Simulation summary

compound & symmetry & system & functional & remark & O 1s binding energy shift relative to defect-free bulk in the initial-state approximation (single atom 3.3 Å from the defect centre) [eV] & O 1s binding energy shift from the defect-free crystal in the initial-state approximation, for one atom 3.5 Å from the defect centre (lower value of 2 site types at this distance) [eV] & initial-state chemical shift of the oxygen 1s binding energy, referenced to the perfect lattice, for the atom with the higher value of 2 distinct kinds lying 3.5 Å from the centre of the defect [eV] & O 1s binding energy shift relative to defect-free bulk in the initial-state approximation (single atom 3.9 Å from the defect centre) [eV] & O 1s binding energy shift relative to defect-free bulk in the initial-state approximation (single atom 4.0 Å from the defect centre) [eV] & O 1s binding energy shift relative to defect-free bulk in the initial-state approximation (single atom 4.9 Å from the defect centre) [eV] \\
\hline
monoclinic ZrO2 & P21/c & Hf on Zr's site next to interstitial F, charge -1 & r2SCAN & such values missed their lab check & -0.35 & -0.48 & -0.11 & -0.12 & -0.33 & -0.24 \\